| Crystal | Case | Functional | Remark | Result |
|---|---|---|---|---|
| InGaZnO₄ quenched into the amorphous state at 3 K ps⁻¹ | O atom (of a hydroxyl; neighbours Ga at 1.85 Å (which has 4 O), Ga at 2.14 Å (5 O); H at 0.992 Å; 0.99 Å from the defect) at interstitial H (charge +1; as a hydroxyl; nearest metals Ga at 2.3 Å, Ga at 2.6 Å, In at 2.8 Å, In at 3.1 Å and In at 3.1 Å), 1 eV line broadening, absolute energy scale set by the measured peak of ZnO | r²SCAN with a full core hole | such values missed their lab check; a learned potential made the glass | O K-edge onset energy (σ = 0.25 Mb) 533.24 eV; center of mass of the O K-edge XAS spectrum between 528 and 548 eV 539.56 eV; O K-edge XAS peak position (1st of 2 peaks) 537.7 eV; energy of the 2nd of 2 maxima in the oxygen K-edge X-ray absorption spectrum 539.7 eV |
| amorphous In-Ga-Zn oxide (In:Ga:Zn = 2:3:1) | O atom (neighbours Ga at 1.80 Å (which has 4 O), In at 2.09 Å (5 O), In at 2.15 Å (5 O); 3.24 Å from the defect) at an O vacancy (charge +2; the missing O was bonded to 2 Ga and 1 Zn; nearest metals Ga at 1.7 Å, Ga at 2.3 Å, Zn at 2.5 Å, Ga at 3.4 Å and Zn at 3.7 Å), 1 eV broadening, energy scale calibrated to ZnO's measured peak | LAK with a full core hole on r²SCAN geometries | such values missed their lab check; a learned potential made the glass; includes a lasting rearrangement of the glass | O K-edge onset energy (σ = 0.25 Mb) 531.64 eV; center of mass of the O K-edge XAS spectrum between 528 and 548 eV 538.43 eV; O K-edge XAS peak position (1st of 4 peaks) 533.2 eV; energy of the 2nd of 4 maxima in the oxygen K-edge X-ray absorption spectrum 536.0 eV; O K-edge photoabsorption peak location (no. 3 of 4) 540.0 eV; O K-edge XANES peak energy (peak 4 of 4) 542.8 eV |
| amorphous Ga-Zn-O with Ga:Zn = 2:1 | O atom (neighbours Ga at 1.80 Å (which has 4 O), Zn at 2.03 Å (4 O), Zn at 2.06 Å (5 O), Zn at 2.14 Å (4 O)), pristine, quenched model 2, 1 eV broadening, energies calibrated against the measured ZnO peak | LAK with a full core hole on r²SCAN geometries | such values missed their lab check; a learned potential made the glass | O K-edge onset energy (σ = 0.25 Mb) 531.78 eV; center of mass of the O K-edge XAS spectrum between 528 and 548 eV 538.46 eV; O K-edge XAS peak position (1st of 3 peaks) 535.5 eV; energy of the 2nd of 3 maxima in the oxygen K-edge X-ray absorption spectrum 537.8 eV; O K-edge photoabsorption peak location (no. 3 of 3) 546.5 eV |